Calculated properties

hexagonal WH (space group #194), under biaxial strain of -4.5% in the (0001) plane by LDA => density of states within about 0.2 eV of the Fermi level 0.399 states/eV per atom, mean Fermi velocity 5.120 10⁵ m/s, energy relative to the unstrained cell 72.98 meV/atom, mean in-plane stress, positive in tension -32.72 GPa
rhombohedral AgIO3 (space group #160) by GGA-PBEsol (remark: doubtful: two programs disagree under PBEsol) => hole mass (harmonic mean over directions) 1.154 m_e
tetragonal Al2CuSbSe2 (space group #119) by r²SCAN => mean electron effective mass 0.15 m_e
GaAlB2AsP3 (space group Pm) by HLE17 => hole mass (harmonic mean over directions) 0.303 m_e